First-principles data

When a slab model of the monoclinic Hf₀.₅Zr₀.₅O₂ (-111) surface (P21/c, free-standing, 6 cation layers) (Hf and Zr in alternate planes, bare, 2 Sm on Hf sites and 1 O vacancy per 44 Å² cell, dopants in the second cation layer) is calculated with LDA on r2SCAN+rVV10 geometries (remark: the same calculation in r2SCAN+rVV10 missed its lab check; includes a move of the O vacancy to the surface), the segregation energy relative to the film midplane, with E_seg < 0 meaning segregation is favourable is -0.601 eV per Sm.